First-principles data

When the (0 1 0) face of ordered In0.5Ga0.5N in Cm (5.0 Å film) is calculated with SCAN, the E_vac − E_CBM is 4.71 eV.

When the (11-20) face of magnesium germanium nitride in P3m1 (6.4 Å film) is calculated with MACE-MPA-0 (machine-learned potential), the γ_surf is 1.30 J/m².

When the (100) surface of Li2LuCl5 in I4/m (12.1 Å film) is calculated with DFT (LDA), the IP is 7.45 eV.

We ran vdW-DF-cx on a two-dimensional structure of 1T-hafnium disulfide (2 layers) and found that its E_vac − E_CBM is 5.31 eV.

When the (1 1 0) face of LaAg2 in Imma (6.0 Å film) is calculated with DFT-PBEsol, the γ_surf is 1.11 J/m².

When TaMoO4 in Pm is calculated with DFT-PBE (remark: doubtful: it includes the strain energy of another functional's geometry), the heat of formation is -2.09 eV atom⁻¹.

When the (11-20) face of ordered In0.5Al0.5N in P3m1 (9.9 Å film) is calculated with DFT-PBE, the E_vac − E_CBM is 4.21 eV.

When Al4As3Sb in Amm2 is calculated with DFT-PBEsol, the computed largest eigenvalue gap in the neighborhood of the Fermi level is 0.631 eV and the computed E_LUMO − E_HOMO is 0.631 eV.

We ran PBEsol0 on the (0 1 0) face of In2GaAlSb4 in Cm (9.1 Å film) and found that its E_vac − E_CBM is 3.48 eV.

We ran DFT-PBEsol on the (1 1 0) face of AlCu in P4/mmm (7.9 Å film) and found that its avg. NN distance r_NN is 2.555 Å, its distance between the top and bottom atomic planes of the slab is 6.133 Å and its smallest interatomic separation is 2.517 Å.

When the (11-20) face of ordered Hg0.5Zn0.5Te in R3m (8.9 Å film) is calculated with HSEsol, the IP is 5.60 eV.

We ran DFT-PBE on ZrTiN2O in Cc and found that its hole effective mass m_h* harmonically averaged over directions is 1.787 m₀, its shear modulus (VRH average) is 85.68 GPa, its modulus of elasticity (Hill average) is 222.7 GPa, its VRH Poisson's ratio is 0.300 and its isotropic aggregate V_P is 7.622 km/s.